First-principles data

Crystal  System  Theory  Remark  Reaction energy (final less initial state) [eV]
a Si dangling bond (backed by three Si) near the interface of HfO2 on Si(001)  0.7 Å into the Si from interface 2, the lower (001) face of Si against HfO2, total charge 0, reaction: Si-H + H2O → Si-OH + H2  RPBE  one path at one site in one model; an end point may not be fully relaxed; the path dips below its end; not checked against measurements  -0.79
near-interface Si-O bond in HfO2/SiO2 on Si(110)  1.0 Å into the amorphous SiO2 from interface 1, the upper (110) face of Si against SiO2, total charge 0, reaction: among the atoms of Si-O + H2O, a step that breaks O-H and forms O-H, O-Hf and Si-O  RPBE  one path at one site in one model; may include a change elsewhere in the stack; not checked against measurements  0.39